Computed values

P6/mmm LaZn5(11-21) on Fm-3m Cu(111), fit 2 by r²SCAN+rVV10 => interfacial work of separation 2.63 J m-2, shortest interfacial contact distance 2.31 angstrom, work function of LaZn5 minus that of Cu -1.03 eV
Gd3NbO7(100)/YNiSb(110) interface by r²SCAN+rVV10 => interfacial work of separation 1.39 J m-2, shortest interfacial contact distance 2.22 angstrom
CaF2(111)/AlP(111)B interface, lattice match 3 by r²SCAN+rVV10 => interfacial work of separation 0.875 J m-2, shortest interfacial contact distance 1.73 angstrom, interfacial dipole -0.587 eV
R3m InSe(0001) on I-42d CdSiAs2(110) by r²SCAN+rVV10 => interfacial work of separation 0.212 J m-2, shortest interfacial contact distance 3.45 angstrom, interfacial dipole -0.0127 eV